Simulation summary

phonons at Γ and the response to a field (r²SCAN+rVV10) predicts that La3Au3Bi4 (I-43d) (temperature: 300, bands: hse06, carriers: holes, doping: 19) has a relative permittivity εr (static, AMSET input) of 33.8 and an effective polar-optical-phonon (POP) energy of 12 meV.
r²SCAN+rVV10 predicts that Rb10Ag3O4 (R-3m, #166) has a modulus of rigidity (G) of 10 GPa and a Young's modulus E of 26 GPa.
r²SCAN predicts that NiRu3Al4 (P4/mmm, #123) (spin-orbit: if heavy) has a phonon-limited resistivity at room temperature along the most conductive direction (r2SCAN, with any spin-orbit correction) of 9.90 micro-ohm cm, a r2SCAN electrical resistivity anisotropy ratio (max/min, including any SOC correction) of 2.84, a ρph(77 K) from Ziman's formula (r2SCAN, with any SOC correction) of 1.66 micro-ohm cm, a temperature coefficient of the phonon-limited resistivity at room temperature (r2SCAN, with any spin-orbit correction) of 0.375 % per K, a τ_Drude (300 K, r2SCAN, SOC-corrected where applicable) of 11.7 fs and a r2SCAN plasma energy including any spin-orbit correction of 5.76 eV.
r²SCAN gives ZrMnCo4ZnSn (P4/mmm) a net spin moment of 0.00 μB per atom.
HSE predicts that lanthanum heptatantalate (Pm, #6) has a calculated energy gap of 3.82 eV.
r²SCANh predicts that CsLu4Ga3Sn2O15 (P3, #143) has an atomic volume of 15.1 Å³ per atom.
GGA-PBEsol predicts that Li13Mg3Pd5Ge5Te3 (R3m, #160) has a K0 of 54 GPa.
SCAN gives CuGe3Si (P-3m1) a crystallographic density Dx of 5.21 g cm⁻³ and a N(EF) of 0.09 per eV per atom.
r²SCAN+rVV10 gives Mo4C15O4N3Cl8 (Amm2, #38) a net spin moment of 0.00 μB per atom.
r²SCAN gives SrCaIn4As4 (P-3m1) an atomic volume of 27.7 Å³ per atom.
r²SCAN predicts that NbVZn4Ga2(112) (P4/mmm, #123) has a work function φ of 4.62 eV.
r²SCANh predicts that InGa2N3 (Cc) (remark: without LO-TO splitting) has a highest phonon wavenumber at q = 0 (without LO–TO splitting) of 692 cm-1.
r²SCAN gives Sr2Rh(100) (I4/mcm, #140) a surface energy σ of 0.34 J/m^2.
TASK gives LiSnB6 (Cmce, #64) an excess of the minimum direct energy gap over Eg (DFT, TASK functional) of 0.16 eV.
HSE gives Sc2SnTe4 (Pnma, #62) an enthalpy of formation of -1.08 eV/atom.
r²SCAN, on the structure from HSEsol, of the electrons alone, at long wavelengths gives phosphorus (Cmc2_1, #36) a r2SCAN refractive index of 2.750 and a r2SCAN birefringence of 0.689. Experimentally, P (I-43m) has a refractive index of 2.117 (at 589 nm, optically isotropic form). Experimentally, P (black phosphorus, Cmce) has a size of the birefringence of 0.245 (at 520 nm).